Compound, Symmetry, Case, Theory, IP [eV]
orthorhombic lithium superoxide, -, "(101)-oriented surface, O-terminated, with Li beneath, from the bulk band edges", HSE06 hybrid DFT, 6.09
clinopyroxene ZnSiO3, C2/c, "(110) surface, ending in O over Zn, from the bulk band edges", r2SCAN meta-GGA, 8.30